First-principles data

Compound, Symmetry, Case, Theory, Remark, Base-10 logarithm of the number of vacancies per host atom needed to bind half of the iodine atoms at 100 °C, Base-10 logarithm of the number of vacancies per host atom needed to bind half of the iodine atoms at 400 °C, Base-10 logarithm of the number of vacancies per host atom needed to bind half of the iodine atoms at 800 °C
TiSi2, Fddd, I trapped at a vacancy of Ti, r2SCAN, "not checked against measurements; the small cell strains the interstitial, raising its energy", -33.4, -18.9, -12.2